DFT results

According to PBEsol on r²SCAN geometries, Pt_Ta substitutional defect in amorphous TaN (arithmetic mean over sites) (remark: not checked against measurements; a learned potential made the glass; some hops differ from the host atom's; some hops don't start from their lowest state; sites were chosen for an easy hop of the host's atom) has a dopant–vacancy pair binding energy, adjacent Ta vacancy, positive if attractive of 0.41 eV and an Ea(vacancy hop) − Ea(Ta self-hop), from barrier difference minus vacancy binding of -1.28 eV.
At the harmonic transition-state theory on r²SCAN+rVV10//rev-vdW-DF2 level, the reaction C2* → 2 C* on Si/Ti-terminated C54-TiSi2(131) (axes a < b < c) (remark: the same calculation in rev-vdW-DF2 missed its lab check on barriers; the surface itself rearranges; the saddle has no imaginary mode on a rigid slab; a much lower path may exist) shows a 300 °C reverse rate constant per site at unit coverages, log10(k/s⁻¹) of 2.3.
At the ωB97X-D3(BJ) level, gaseous ScH3 (name: scandium trihydride) shows a harmonic frequency ω_1 (of 6 modes, lowest first) of 191 1/cm, a harmonic frequency ω_2 (of 6 modes, lowest first) of 596 1/cm, a harmonic frequency ω_3 (of 6 modes, lowest first) of 596 1/cm, a harmonic frequency ω_4 (of 6 modes, lowest first) of 1557 1/cm, a harmonic frequency ω_5 (of 6 modes, lowest first) of 1558 1/cm and a harmonic frequency ω_6 (of 6 modes, lowest first) of 1652 1/cm.
At the scalar-relativistic LDA level, an isolated pair of neutral P and K atoms (lowest electronic state found, relative to the separate atoms) (remark: not checked against measurements) shows an interatomic potential at 1.6 Å of 5.638 eV, an interatomic potential at 1.8 Å of 2.335 eV, an interatomic potential at 2 Å of 0.831 eV, an interatomic potential at 2.2 Å of -0.232 eV, an interatomic potential at 2.4 Å of -0.972 eV and an interatomic potential at 2.6 Å of -1.394 eV.
According to RPA+rSE@PBEsol//r²SCAN+rVV10, acetic acid adsorbed on bare monoclinic HfO2(-111) (not dissociated, surface concentration 0.76E14 cm-2) (remark: not checked against measurements; at best metastable, as a reacted form is lower in r2SCAN+rVV10) has an adsorption energy (negative if bound) of -1.69 eV.
According to r2SCAN meta-GGA, a Ga atom (bonded to 4 O; 3.65 Å from the defect) at an O vacancy (charge 0; the missing O was bonded to 1 Ga and 3 Zn; nearest metals Zn at 1.5 Å, Ga at 1.5 Å, Zn at 2.0 Å, Zn at 2.3 Å and Zn at 3.4 Å) in a-InGaZnO (In:Ga:Zn = 1:3:6) (remark: such values missed their lab check; a learned potential made the glass) has a ⁷¹Ga QCC (C_Q) of -15.1 MHz and a quadrupole asymmetry parameter η of 0.41.
At the RPBE level, a substitutional Sn atom (Sn_Co) in hcp cobalt [#194] (remark: this method missed its lab check) shows a V_rel of 9.0 Å3, a strain derivative of the formation energy under tensile biaxial strain in the (001) plane of -147 meV/% and a ∂E_form/∂ε for [100] uniaxial loading with free lateral relaxation, tensile strain positive of -42 meV/%.
According to optB88-vdW//r²SCAN+rVV10, the reaction O-H* + Ru(EtCp)2 → O-Ru(EtCp)* + EtCpH (Ru(EtCp)2 = bis(ethylcyclopentadienyl)ruthenium) at a full inhibitor layer of bis(dimethylamino)dimethylsilane (bound by SiMe2(NMe2)2 + H* → SiC4H12N* + C2H7N; 2.1 per nm²), less one molecule per cell, on amorphous SiO2 with 4.1×10¹⁴ OH/cm² (surface cell area 1.45 nm²) (remark: not checked against measurements; one patch of a glass that a learned potential made; the reference layer relaxed to a lower form; the slab has a lower form) has an apparent barrier (transition state vs. separated reactants) of 0.76 eV, a surface reaction barrier starting from the adsorbed state of 2.06 eV, an adsorbed-product state energy with respect to the isolated reactants of 0.15 eV and an overall reaction energy, separated reactants to separated products of 1.79 eV.
At the HSE06 ΔSCF on r²SCAN+rVV10 geometries level, a B atom (bonded to 3 C, and to N of the surface) of intact adsorbed BMe3 on (0001)-oriented β-Si3N4 with surface concentrations of 6.0 × 10¹⁴ NH2/cm² and 6.0 × 10¹⁴ NH/cm² (θ = 0.67 nm⁻²) (remark: its lab check passed, but had no case like this) shows a B 1s binding energy (referenced to the vacuum level of the adsorbate-free surface, calibrated to one measured line) of 192.05 eV.
At the PBEsol (partly with r²SCAN force constants) + T-matrix and Boltzmann transport level, vanadium on the C site in β-silicon carbide (1E20 defects/cm3 of charge +3, V shifted off its lattice site (interstitial-like, adjacent vacancy), phonon scattering by carriers not included) (remark: the same calculation in r2SCAN missed its lab check on dopants that give free carriers; the defect's scattering is probably a little low) shows an average inverse relaxation time for phonon-defect scattering at 2 THz (force-constant change ΔK only) of 0.94 ns⁻¹, an average inverse relaxation time for phonon-defect scattering at 3 THz (force-constant change ΔK only) of 8.3 ns⁻¹, an average inverse relaxation time for phonon-defect scattering at 4 THz (force-constant change ΔK only) of 100 ns⁻¹, an average inverse relaxation time for phonon-defect scattering at 6 THz (force-constant change ΔK only) of 170 ns⁻¹, an average inverse relaxation time for phonon-defect scattering at 8 THz (force-constant change ΔK only) of 190 ns⁻¹ and an average inverse relaxation time for phonon-defect scattering at 12 THz (force-constant change ΔK only) of 240 ns⁻¹.
According to r2SCAN meta-GGA, a Ga atom (bonded to 4 O; 3.00 Å from the defect) at interstitial H (charge +1; as a hydroxyl; nearest metals Ga at 2.4 Å, Zn at 2.5 Å, Zn at 2.7 Å, Zn at 2.8 Å and Ga at 3.0 Å) in InGaZnO4 in the amorphous phase (remark: not checked against measurements; a learned potential made the glass; without the cell's charged background, about 0.2 eV higher per unit of positive charge; with the core hole its sign may differ) has a ΔEB(Ga 1s, initial state) with respect to the pristine-film Ga average of 0.04 eV and an initial-state Ga 1s core-level binding energy shift relative to the same atom in the defect-free structure of 0.10 eV.
According to HSE06 hybrid DFT, a vacant Al site (Va_Al) in alpha-aluminium oxide (charge +3, spin 2, about C1 symmetry, nucleus: O with 4 Al at 1.89 to 2.05 Å, 4.46 Å from the atom with the most spin) (remark: a lower, rearranged state exists; the state is in doubt; the ground state is unsure) has a smallest-magnitude principal value of the ¹⁷O hyperfine tensor of 0.96 MHz, a ¹⁷O principal hyperfine coupling constant (middle by magnitude) of 1.04 MHz, a ¹⁷O A-tensor eigenvalue of largest magnitude of -30.9 MHz and a core spin-polarisation contribution to A_iso(¹⁷O) of 8.88 MHz.
According to optB88-vdW//rev-vdW-DF2, the reaction Ni(iPr-dad)2(g) + 3 Al(N(CH3)2)3(g) → NiAl3(s) + 3 HN(CH3)2(g) + 6 CH3CCH(g) + 10 HCN(g) + 31/2 H2(g) (iPr-dad: 1,4-diisopropyl-1,4-diazabutadiene) (remark: this method missed its lab check, putting depositions too far uphill) has a ΔE_elec of reaction of 34.20 eV, a free energy change of the reaction at 200 °C, 1 bar of each gas of 7.88 eV, a free energy change of the reaction at 300 °C, 1 bar of each gas of 3.35 eV and a free energy change of the reaction at 400 °C, 1 bar of each gas of -1.19 eV.
According to LAK on r²SCAN+rVV10 geometries, 2H-WS2 (P63/mmc) with V on 2% of the W sites (3.7×10²⁰ cm⁻³) (bulk layered crystal, periodic array of neutral dopants, at the undoped r2SCAN+rVV10 lattice, no spin-orbit coupling) (remark: the same calculation in HSE06 missed its lab check) has a computed doping-induced band gap change between the host-like band edges of -0.035 eV.
At the RPBE//rev-vdW-DF2 level, the surface reaction RuH2(PF3)_ads → RuH2_ads + PF3_ads over Ru(0001) (remark: an earlier saddle may be higher) shows a reaction barrier measured from the adsorbed reactant of 0.32 eV.
According to PBEsol on HSE06 geometries, a complex of a substitutional Ga atom and Fe at an interstitial site (Ga_Si–Fe_i) in diamond cubic silicon [#227] (charge +1, spin 2, about Cs symmetry, nucleus: Si with 4 Si at 2.36 to 2.42 Å and 1 Fe at 2.72 Å, 2.72 Å from the atom with the most spin) has a local spin population from Voronoi analysis of 0.033 electrons.